{"compound": "neutral Ge atom interacting with a neutral Ba atom in vacuum", "system": "energies in the center-of-mass system, collision at zero impact parameter, lowest state found", "method": "scalar-relativistic Hartree-Fock", "remark": "not checked against measurements", "distance of closest approach (at 1000 eV) [Å]": 0.669, "distance of closest approach (at 3000 eV) [Å]": 0.4722}
{"compound": "titanium cluster (n = 4) on a bare MgO(100) substrate", "system": "putative global minimum, unreacted with the surface", "method": "HSE06+D3(BJ)//r2SCAN+rVV10", "remark": "the same calculation in r2SCAN+rVV10 missed its lab check", "binding energy per atom against isolated adatoms (positive if bound) [eV]": 0.97, "binding energy per atom against free atoms (positive if bound) [eV]": 2.74, "energy to split into adsorbed clusters of 2 and 2 atoms [eV]": 2.68}
{"compound": "aluminum nitride", "space_group": "P6₃mc, hexagonal", "system": "Mn substituting for Al at the I2 intrinsic stacking fault on (0001), in the q = -1 charge state", "method": "r2SCAN meta-GGA", "magnetic moment of Mn (on the site nearest the fault plane) [μB]": 4.21, "magnetic moment of Mn (far from the fault) [μB]": 4.26}
{"compound": "β-Si3N4(0001) with 6.0 NH2 and 6.0 NH per nm²", "system": "reaction Hf-N-H* + Si2Cl6 → Hf-N-Si(SiCl3)Cl2* + HCl (next cycle's ligand exchange; following N-H* + HfCl4 → N-HfCl3* + HCl and then N-HfCl3* + NH3 → N-HfCl2(NH2)* + HCl and then N-HfCl2(NH2)* + NH3 → N-HfCl(NH2)2* + HCl and then N-HfCl(NH2)2* + NH3 → N-Hf(NH2)3* + HCl; the grafted Hf is bonded to one N and two NH2 of the surface; SiCl3 = trichlorosilyl), 1.50 nm² cell", "method": "RPBE//r2SCAN+rVV10", "remark": "not checked against measurements", "adsorption energy before reaction (negative if bound) [eV]": -0.07, "reaction energy (from the separated reactants to the separated products) [eV]": 0.23, "reaction energy (from the separated reactants to the separated products, at the best site found) [eV]": -0.14}
{"compound": "ordered PbZr₀.₅Ti₀.₅O₃", "space_group": "R3m, rhombohedral", "system": "Na interstitial", "method": "r2SCAN meta-GGA", "Bader charge of the Na atom (defect charge +1) [e]": 0.82}
{"compound": "planar-constrained hexagonal h-Al₀.₆₇Sc₀.₃₃N with 8.33% of the cations replaced by Ga", "system": "in-plane lattice fixed to that of wurtzite (0001) at +3% biaxial strain, one Al₂₈Sc₁₆Ga₄N₄₈ special quasirandom structure", "method": "DFT-LDA", "remark": "not checked against measurements", "energy relative to the wurtzite film [meV per formula unit]": 44.7}
{"compound": "Sc-Ta co-doped m-Hf₀.₅Zr₀.₅O₂ (P21/c), 3.12 cat% Sc and 3.12 cat% Ta", "system": "fully relaxed, single Hf₁₅Zr₁₅ScTaO₆₄ SQS", "method": "r2SCAN+rVV10", "effective coordination number of Ta": 6.6, "mean bond length of Ta [Å]": 2.043, "effective coordination number of O": 3.4, "mean bond length of O [Å]": 2.131}
{"compound": "amorphous multicomponent oxide with In, Ga and Zn cations in a mole ratio of 1:3:6", "system": "O atom (bonded to 1 Ga and 2 Zn; 1.76 Å from the defect) at interstitial H (charge -1; as a hydroxyl; nearest metals Zn at 2.4 Å, Zn at 2.5 Å, Zn at 2.6 Å, Ga at 2.6 Å and Zn at 3.0 Å)", "method": "HSE06 on r2SCAN geometries", "remark": "such values missed their lab check; a learned potential made the glass; metals trap two of the electrons, and in HSE06 such forms are almost never as stable as charge +1; includes a lasting rearrangement of the glass", "quadrupole coupling C_Q of ¹⁷O [MHz]": 4.86}
{"compound": "porous organosilicate glass (SiCOH) with two methyl groups to three Si (modelled as Si27C18O45H54)", "system": "reaction Si-O + HCl → Si-Cl + H-O of one molecule with one Si-O bond, at one 1.62 Å bond picked as typical, with the attacked Si bonded to 3 O and 1 C, and the leaving O to 2 Si at an angle of 150° to the bond", "method": "transition-state theory on r2SCAN+rVV10", "remark": "not checked against measurements; the glass is a bond-switching model; rough, as the saddle's unstable mode wasn't resolved; no tunnelling or back reaction", "log10 of the prefactor in s⁻¹ (including the zero-point term, 25 °C)": 10.7, "log10 of the rate constant in s⁻¹ (once the molecule is beside the bond, 400 °C)": -0.5, "log10 of the rate per bond in s⁻¹ (in equilibrium with the gas at 1 bar, 400 °C)": -4.2, "log10 of the prefactor in s⁻¹ (including the zero-point term, 400 °C)": 11.0, "log10 of the rate constant in s⁻¹ (once the molecule is beside the bond, 900 °C)": 4.5, "log10 of the rate per bond in s⁻¹ (in equilibrium with the gas at 1 bar, 900 °C)": -0.1}
{"compound": "thermal Ir ALD on Ir(211) using (MeCp)Ir(COD) followed by H₂O", "system": "doses: 10 Pa for 2 s then 100 Pa for 10 s, with 5 s purges, cod: 1,5-cyclooctadiene", "method": "a mean-field microkinetic model on r2SCAN+rVV10//rev-vdW-DF2 (worse than guessing on published processes)", "remark": "this model missed its lab check; every site acts as a step edge in the model; the precursor already loosens a ligand as it lands; the model has no sink for the precursor's carbon, so any that stays limits growth; near this end, the cycles swing, perhaps falsely, and their mean is taken", "lowest temperature of the ALD window (scanned from 50 to 400 °C) [°C]": 400}
{"compound": "bare Ru(0001) slab", "system": "inhibitor layer of acetic acid (bound by AcOH → C2H3O2* + ½ H2), 1.57 nm² supercell", "method": "rev-vdW-DF2//r2SCAN+rVV10", "remark": "r2SCAN+rVV10 missed its lab check on layers' densities and losses", "reaction energy per added molecule (from 5.1 to 6.3 per nm²) [eV]": -1.40, "reaction energy per added molecule (from 6.3 to 7 per nm²) [eV]": -1.33, "reaction energy per added molecule (from 7 to 7.6 per nm²) [eV]": -1.07}
{"compound": "ion-pair production in the gas phase (e + LaF₂ → LaF⁺ + F⁻ + e)", "method": "CCSD(T)//ωB97X-D3(BJ)", "remark": "not checked against measurements", "thermochemical threshold energy at 0 K [eV]": 8.85}
{"compound": "one added water molecule (whole or as two hydroxyls) in amorphous In-Zn oxide (In:Zn = 1:2)", "system": "charge 0, as two hydroxyls, with O bonded to Zn at 1.95 Å, In at 2.19 Å, Zn at 2.29 Å, and O bonded to Zn at 1.96 Å, Zn at 1.98 Å, Zn at 2.46 Å", "method": "r2SCAN meta-GGA", "remark": "a learned potential made the glass", "highest harmonic wavenumber of the defect's atoms, with the host held [cm-1]": 3449, "mean Bader charge of that O [e]": -1.29}
{"compound": "rhombohedral YOF", "space_group": "R-3m", "system": "N on F's site", "method": "HSE06 hybrid DFT", "remark": "the carriers may be the host's own; a charge may not be stable; the host's gap may be too narrow", "transition level above valence band (+4/+3) [eV]": 1.28, "transition level below conduction band (+4/+3) [eV]": 5.35}
{"compound": "zinc blende boron nitride", "system": "vacancy on the N sublattice, ground-state structure at each charge state q", "method": "HSE06 hybrid DFT", "remark": "a charge isn't stable at this strain; not checked against measurements", "transition level above the valence band top at +2% biaxial strain in the (001) plane in the most favourable orientation (0/-1) [eV]": 4.329}
{"compound": "reaction SiCl2SiCl3* → SiCl3* + SiCl2* on Si-terminated tetragonal MoSi2(112) precovered with 3.2 CH per nm²", "system": "surface cell area 1.24 nm²", "method": "harmonic transition-state theory on RPBE//rev-vdW-DF2", "remark": "the barrier may be too high, as the path starts above the reactants' lowest state; the surface itself rearranges", "log10 of the forward rate constant in s⁻¹ (200 °C)": -1.3, "log10 of the forward rate constant in s⁻¹ (300 °C)": 1.0, "log10 of the forward rate constant in s⁻¹ (400 °C)": 2.7}
{"compound": "hydroxylated α-Al2O3(0001), with 15.3 bridging OH per nm²", "system": "band of the C-H stretch of CH bonded to two C and Hf (the higher in wavenumber of 2 such; 4 modes per cell) at the reacting site after the step O-H* + Hf(MeCp)2Me(OMe) → O-Hf(MeCp)2(OMe)* + CH4, 1.4 nm² cell", "method": "rev-vdW-DF2", "remark": "such values missed their lab check in r2SCAN+rVV10; the product may have lower forms", "harmonic wavenumber (intensity-weighted mean) [cm-1]": 3137}
{"compound": "reaction Si(CF₃)₂(g) + e⁻ → Si(CF₃)⁻(g) + CF₃(g)", "method": "CCSD(T)//ωB97X-D3(BJ)", "remark": "not checked against measurements", "thermochemical threshold energy at 0 K [eV]": 1.08}
{"compound": "the aqueous cleavage of the Si-O bond of Si(OH)2F-OSi(OH)3 (a cluster model of SiO2) by water (helped by H3PO4)", "system": "3 further explicit waters, etchant at 1 mol/L, associative path", "method": "ωB97M-V/SMD//B3LYP-D4", "remark": "this method missed its lab check", "gas-phase electronic part of the Gibbs energy barrier at 25 °C [kJ/mol]": -128.5, "continuum solvation part of the Gibbs energy barrier at 25 °C [kJ/mol]": 93.5, "zero-point part of the Gibbs energy barrier at 25 °C [kJ/mol]": 17.5, "thermal enthalpy part of the Gibbs energy barrier at 25 °C [kJ/mol]": -7.4, "entropic (-TΔS) part of the Gibbs energy barrier at 25 °C [kJ/mol]": 74.3}
{"compound": "alpha-gallium nitride", "system": "B incorporated on the Ga sublattice complexed with a N interstitial, charge +2, spin 1/2, about Cs symmetry, nucleus: Ga with 4 N at 1.93 to 1.95 Å, 4.98 Å from the atom with the most spin", "method": "r2SCAN on HSE06 geometries", "quadrupole coupling eQVzz/h of ⁶⁹Ga [MHz]": -4.60, "net spin on the atom (in its Voronoi cell) [electrons]": 0.001}
{"compound": "aluminum at the coincidence-lattice interface of iridium (111) with the tantalum-terminated (0001) face of WC-type TaN", "system": "one solute per 1.02 nm² of interface, lattice-matched at 16:13 surface cells with a 13.9° twist, mismatch strain of 2.7% and 2.7% taken up by TaN", "method": "RPBE", "remark": "not checked against measurements; an idealized interface, with no sites tried inside the TaN", "segregation energy from a substitutional site in bulk Ir (negative if bound) (most stable site) [eV]": -0.08}
{"compound": "wurtzite AlN with 41.7% Sc on the cation sublattice", "system": "(0001) thin film under +3% biaxial strain, one quasirandom Al₂₈Sc₂₀N₄₈ supercell", "method": "HSE06 on r2SCAN+rVV10 geometries", "remark": "this method missed its lab check", "computed band gap (counting any defect levels) [eV]": 3.25}
{"compound": "crystalline germanium (Fd-3m) with 6.8×10²⁰ cm⁻³ of bismuth impurities occupying 1.56% of the lattice sites", "system": "periodically repeated neutral dopants, lattice constants fixed at the undoped r2SCAN values, no SOC, L-point conduction band edge", "method": "r2SCAN meta-GGA", "remark": "not checked against measurements", "energy of the conduction valley at Γ relative to the band edge (undoped host) [eV]": -0.062, "change on doping in the energy of the conduction valley at Γ relative to the band edge [eV]": 0.019, "energy of the conduction valley at 0.81 of the way from Γ to X relative to the band edge (undoped host) [eV]": 0.346, "change on doping in the energy of the conduction valley at 0.81 of the way from Γ to X relative to the band edge [eV]": -0.006}
{"compound": "amorphous multicomponent oxide with In, Ga and Zn cations in a mole ratio of 3:1:1", "system": "O atom (bonded to 3 In and 1 Ga; 3.72 Å from the defect) at an O vacancy holding two H (charge +2; as one H on metal and a hydroxyl; the missing O was bonded to 2 In and 2 Zn; nearest metals In at 2.0 Å, Zn at 2.2 Å, In at 2.4 Å, Zn at 2.7 Å and Zn at 3.1 Å)", "method": "r2SCAN meta-GGA", "remark": "such values missed their lab check; a learned potential made the glass", "quadrupole coupling C_Q of ¹⁷O [MHz]": -1.60, "field-gradient asymmetry η": 0.80}